First-principles data

Formula & Symmetry & System & Functional & Mean density of states in a window of roughly ±0.2 eV centred on E$_{F}$ [states/eV per atom] & Spin polarization P close to the Fermi level [%] & Highest spin magnetic moment among all atomic sites [μB] & E − E$_{FM}$ (reference started ferromagnetic) [meV per Fe atom] \\
\hline
SnGaFe$_{6}$ & #187 & opposite spins on successive (0001) layers & DFT-PBEsol & 1.146 & 0.64 & 1.898 & 155.4 \\